DFT results

Within r2SCAN+rVV10//rev-vdW-DF2, Mo(NH2)(CO)5* → Mo(NH2)(CO)4* + CO* on the Mo/N-terminated β-Mo2N(001) surface (remark: this method puts whole depositions too far uphill; a ligand is bound by another atom than usual) is found to have a reaction energy (each species adsorbed separately) of -1.90 eV.
the reaction CH2CHCH* + O* → CHCHCH* + OH* on the Ir(100) surface was studied in rev-vdW-DF2 (remark: not checked against measurements), where its reaction energy (each species adsorbed separately) equals -0.59 eV.
Within RPBE//rev-vdW-DF2, the reaction HCHO* → HCO* + H* on Ru(0001) precovered with 5.9 Cl per nm² (1.02 nm² cell) (remark: not checked against measurements) is found to have a reaction energy (each species adsorbed separately) of -0.51 eV.
Within optB88-vdW//rev-vdW-DF2, the TiF4* + H* → TiF3* + HF* step on C54-structured TiSi2(131) with Si/Ti termination, Miller indices referred to axes a < b < c (remark: this method puts whole depositions too far uphill) is found to have a reaction energy (each species adsorbed separately) of 0.64 eV.
the reaction Rh(Cp)* + O* → Rh(cyclo[CCHCHCHCH])* + OH* on Rh(100) was studied in r2SCAN+rVV10//rev-vdW-DF2 (remark: this method puts whole depositions too far uphill; an adsorbate's ring lies on the surface, and has nearly left its metal), where its reaction energy (each species adsorbed separately) equals -0.28 eV.
Within rev-vdW-DF2, loss of SiH3 from adsorbed SiH3CH3, giving CH3* and SiH3*, on Si-terminated Mo3Si(110) already carrying 3.0 CO per nm² (lateral cell area: 1.35 nm²) (remark: not checked against measurements) is found to have a reaction energy (each species adsorbed separately) of 0.09 eV.
Within rev-vdW-DF2, the surface reaction AlH3Cl_ads → AlH3_ads + Cl_ads on RuAl(110), Al/Ru termination (remark: this method puts whole depositions too far uphill) is found to have a reaction energy (each species adsorbed separately) of -0.35 eV.
Within ωB97M-V//r2SCAN+rVV10, the etch step *OH + *OH → *O + H2O(g) (H2O forming from OH and a neighbouring OH; once the site has reacted with 2 HF) on clean m-ZrO2(-111) (A = 1.33 nm² per surface cell) (remark: not checked against measurements; the initial surface may have a lower form) is found to have a reaction energy (to the separated products) of 2.95 eV and a reaction energy (to the adsorbed products, before desorption) of 1.11 eV.
the reaction CHCHNH* → CHCHN* + H* on Al-terminated NiAl(100) was studied in optB88-vdW//rev-vdW-DF2 (remark: not checked against measurements), where its reaction energy (each species adsorbed separately) equals -0.30 eV.
the reaction Al(CH3CH(CH2)CH3)(acac)* → Al(acac)* + CH3CH(CH2)CH3* on Al-terminated Ni2Al3(10-11) (acac: acetylacetonate) was studied in r2SCAN+rVV10//rev-vdW-DF2 (remark: this method puts whole depositions too far uphill), where its reaction energy (each species adsorbed separately) equals 0.50 eV.
Within rev-vdW-DF2//r2SCAN+rVV10, the reaction C2H4(g) → C2H4* (addition to dangling bonds; one C atom bonds to each site) at two top atoms that face each other across a trough (bare Si and bare C) on otherwise H-covered (11-20) surface of 4H-SiC (lateral cell area of 1.07 nm²) (remark: not checked against measurements) is found to have a reaction energy (from the separated reactants to the product) of -3.45 eV.
the surface reaction CH3CC_ads → CH2CC_ads + H_ads on Ti5Si3(0001), Si/Ti termination was studied in rev-vdW-DF2 (remark: not checked against measurements; the program warned about an electronic state), where its reaction energy (each species adsorbed separately) equals -0.21 eV.
Within optB88-vdW//rev-vdW-DF2, the elementary step HCOOH* → HCOO* + H* on N(CH3)2-covered Mo(110) with 2.7 preadsorbed N(CH3)2 per nm² (lateral cell area: 1.12 nm²) (remark: not checked against measurements) is found to have a reaction energy (each species adsorbed separately) of -1.40 eV.
the decomposition SiBrCH3* → CH3* + SiBr* on MoSi2(110) (tetragonal, Mo/Si-terminated) was studied in RPBE//rev-vdW-DF2 (remark: not checked against measurements), where its reaction energy (each species adsorbed separately) equals 0.48 eV.
Within r2SCAN+rVV10//rev-vdW-DF2, H loss from cyclo[C(CO)CHCHCHCH]* to the surface, giving cyclo[C(CO)CCHCHCH]* + H*, on Pt(111) (remark: not checked against measurements) is found to have a reaction energy (each species adsorbed separately) of 0.59 eV.
The reaction Ti-O + H2 → Ti-H + H-O of one molecule with one Ti-O bond in amorphous SrTiO3 network (avg. over 3 typical bond sites) was studied in r2SCAN+rVV10 (remark: this method missed its lab check on reaction energies; a learned potential made the glass; the search is unsure in glasses with a metal; reducing the cations instead may be far more favourable; at some sites the attacked bond doesn't fully break), where its reaction energy (from the free gas and the empty glass, negative if favourable) equals 1.10 eV.
Within optB88-vdW//rev-vdW-DF2, the reaction SiH3CH3* → SiH2CH3* + H* on Si-terminated NbSi2(10-12) precovered with 3.9 N(CH3)2 per nm² (1.53 nm² cell) (remark: not checked against measurements; an adsorbed state may be short-lived; the surface itself rearranges) is found to have a reaction energy (each species adsorbed separately) of -0.39 eV.
the reaction SiCl3CH3* → SiCl2CH3* + Cl* on Si-terminated Mo5Si3(110) was studied in optB88-vdW//rev-vdW-DF2 (remark: not checked against measurements), where its reaction energy (each species adsorbed separately) equals -1.29 eV.
the reaction CH3NH2* → CH3NH* + H* on Al-terminated D023-ZrAl3(110) was studied in rev-vdW-DF2 (remark: not checked against measurements), where its reaction energy (each species adsorbed separately) equals -0.79 eV.
The reaction OH* → O* + H* (decomposition of an adsorbed fragment; the group's H moves to a surface N atom that is three or more bonds from its site, and its O atom bonds to a surface In atom that is two bonds from its site) at two bonded surface atoms (In-OH and N-H) on InN (10-10) surface, otherwise clean (lateral cell area of 1.61 nm²) was studied in HSE06-D3(BJ)//r2SCAN+rVV10 (remark: not checked against measurements), where its reaction energy equals 0.42 eV and its reaction energy (to the product, at the best site found) equals -0.02 eV.
The etch step (*Si)2GeH2 → the surface without it + GeH2(g) (GeH2 leaving; once the site has reacted with 1 H2) on H-covered Si0.5Ge0.5(100) surface (2×1, 1 H on each dimer atom) (at the Ge that starts bonded to H at 1.53, H at 1.54, Si at 2.39 and Si at 2.40 Å, whose 2.40 Å bond breaks, whose 2.39 Å bond breaks, 1.22 nm² cell) was studied in rev-vdW-DF2//r2SCAN+rVV10 (remark: r2SCAN+rVV10 missed its lab check on desorption; one random arrangement of the alloy), where its reaction energy (to the separated products) equals 3.85 eV.
The reaction Si-N + HBr → Si-Br + H-N of one molecule with one Si-N bond in amorphous Si40O40N18C10H14 cell representing SiOCN with 11 at.% H (avg. over 3 typical bond sites) was studied in rev-vdW-DF2 on r2SCAN+rVV10 geometries (remark: the same calculation in r2SCAN+rVV10 missed its lab check on reaction energies; the glass is a bond-switching model; many such bonds gave no path; at some sites the attacked bond doesn't fully break), where its reaction energy (from the free gas and the empty glass, negative if favourable) equals 0.78 eV.
the surface reaction Hf(NH3)I4_ads → HfI4_ads + NH3_ads at the Hf/N-terminated (100) surface of HfN was studied in rev-vdW-DF2 (remark: this method puts whole depositions too far uphill), where its reaction energy (each species adsorbed separately) equals -0.07 eV.